Calculated properties

Within DFT-r2SCAN, the V_N–B complex in V2N [P-31m] (the lowest of the inequivalent N sites, B next to 6 V) is found to have a Bader charge of B of -1.59 e and a Bader volume of B of 11.1 Å³. Within RPBE//rev-vdW-DF2, H2 adsorbed on the I-precovered (6.0 nm⁻²), Al/Sc-terminated Al3Sc(111) surface (1.16 nm² cell) (remark: a rough estimate, and no saddle) is found to have an energy to press the molecule through the layer, relative to the gas of 0.55 eV. thermal ALD of W on W(110) from WO2Cl2, then Zn(C2H5)2 (doses: 10 Pa for 2 s then 100 Pa for 10 s, with 5 s purges) was studied in a mean-field microkinetic model on rev-vdW-DF2 (worse than guessing on published processes) (remark: this model missed its lab check; saturation is unsure, as dense layers rebuild the surface; no growth of W, with solid WC favoured; that may be false, as this functional puts deposition too far uphill), where its net W growth per cycle (200 °C) equals 0.00 atoms/nm². Within LC-ωPBE-D3(BJ)/SMD//B3LYP-D4, Si-Si oxidation in SiF3-SiH3 (Si cluster model) by aqueous H2O2 + HF (3 further explicit waters, etchant at 1 mol/L, its parts already together, multistep oxidation) (remark: this method missed its lab check) is found to have a Gibbs energy barrier at 25 °C (largest rise from the reactants or any minimum reached first) of 81.7 kJ/mol and a log10 of the Eyring rate per bond in s⁻¹ (25 °C, 1 mol/L of preassociated etchant) of -1.5. A zirconium atom occupying an aluminum lattice site in AlSc [Pm-3m] (rich limits set by the pure elements or spontaneous vacancies, ignoring other compounds) was studied in optB86b-vdW on r²SCAN geometries (remark: not checked against measurements), where its solution energy (Sc-rich, Zr from bulk Zr) equals -0.28 eV and its solution energy (Al-rich, Zr from bulk Zr) equals 0.67 eV. gas-phase abstraction from SiCl(CH3)3 by atomic oxygen to form SiCl(CH2)(CH3)2 and OH was studied in ωB97M-V//ωB97X-D3(BJ), where its reaction enthalpy at 298 K equals -3.4 kJ/mol, its Gibbs energy of reaction at 100 °C and 1 bar equals -18.4 kJ/mol, its Gibbs energy of reaction at 200 °C and 1 bar equals -22.5 kJ/mol, its Gibbs energy of reaction at 300 °C and 1 bar equals -26.6 kJ/mol and its Gibbs energy of reaction at 400 °C and 1 bar equals -30.7 kJ/mol. Within HSE06 ΔSCF on r²SCAN+rVV10 geometries, a C atom (bonded to O and W; one of 6 alike) of intact adsorbed W(CO)6 on fluorinated (-111) surface of monoclinic HfO2 with 18.3 F atoms per nm² (coverage 0.76 per nm²) (remark: its lab check passed, but had no case like this; the surface is metastable, as it has a lower form; a bond of the surface opens) is found to have a core-level C 1s binding energy (from the vacuum level of the adsorbate-free surface, calibrated to one measured line) of 293.66 eV. the reaction Ni(tmeda)Cl2* → Ni(tmeda)Cl* + Cl* on Ni/Si-terminated NiSi(111) precovered with 2.6 N(CH3)2 per nm² (1.54 nm² cell, tmeda: tetramethylethylenediamine) was studied in harmonic transition-state theory on rev-vdW-DF2 (remark: this method missed its lab check on clean surfaces' barriers; the barrier may be too high, as the path starts above the reactants' lowest state; any barrier to entering the layer is left out; may be too fast, as any rise to the separated fragments isn't counted), where its log10 of the reaction probability per collision from the gas (300 °C, if the layer doesn't block it) equals -2.8. The band of the Ga-O stretch of OH bonded to Ga (one mode per cell) at the reacting site after the step O-H* + Si(OEt)4 → O-Si(OEt)3* + EtOH on a-InGaZnO4 surface at a coverage of 6.9 OH/nm² (1.2 nm² cell) was studied in rev-vdW-DF2 (remark: one small patch, and a learned potential made the glass; the product may have lower forms), where its mean length of the stretching bonds equals 1.797 Å. substitutional Fe on the Zr site in freestanding 1T-ZrS2 monolayer was studied in r²SCAN+rVV10 (remark: not checked against measurements), where its formation energy when neutral (from bcc Fe and hcp Zr) equals 5.37 eV. Within DFT-r2SCAN, vacancy-mediated migration of lithium in Ag [Fm-3m] (on Ag's site, paired with a vacancy of Ag) (remark: not checked against measurements) is found to have a migration barrier (in all three dimensions) of 0.61 eV, a top of the highest hop in which the guest moves (above the lowest guest-vacancy pair) of 0.29 eV and a solute-vacancy binding energy (positive if they attract) of 0.00 eV. Within RPBE//rev-vdW-DF2, TaCl5 on Si-terminated TaSi2(10-12) with 6.5 preadsorbed CH3 per nm² (1.53 nm² cell) (remark: the same calculation in rev-vdW-DF2 missed its lab check on clean surfaces; the surface itself rearranges; the clean surface was searched harder than the layer; it binds differently on the clean surface) is found to have a change in adsorption energy from the clean surface (positive if weaker) of 0.37 eV.